First-principles data

Compound, Space group, Theory, Result
LiBi, Fm-3m, r²SCAN+rVV10, volume 23.4 Å^3/atom
CuCo2(PO4)2, P-1, r²SCAN+U, theoretical electronic band gap 1.54 eV
Pu2Ga3Al, P63/mmc, r²SCAN, ΔE_f -0.53 eV atom⁻¹
Fe7Ga3, C2/m, r²SCAN, magnetization M 1.77 μB per atom
CuRhSnS4, Imma, r²SCAN, volume 18.7 Å^3/atom
SrSm2O4 (strontium samarium oxide), Fd-3m, r²SCAN, "lattice thermal conductivity along the most conductive direction at 600 K (BTE, r2SCAN) 5.58 W/(m·K)"
LuFeC2, Amm2, "r²SCAN, from the optical spectrum", intraband plasma frequency 3.38 eV
Ag8In, I4/mmm, r²SCAN, magnetization M 0.00 μB per atom
Sc3MgAu4(12-38) slab, R-3m, r²SCAN, specific surface energy 1.30 J/m^2
Li2Pr2Cu15(01-12) slab, R-3m, r²SCAN, work function Φ 3.53 eV
Cu2ZnGeTe2S2, C2, "an independent-particle absorption spectrum (r²SCAN, shifted to HSE06's gap)", theoretical optical absorption edge minus bandgap 0.04 eV; birefringence Δn at 589 nm 0.773; refractive index at 589 nm 3.33
GaGeO3, P-31m, "Meep, on r²SCAN with the gap of HSE06", metalens zone efficiency at 365 nm 51.3 %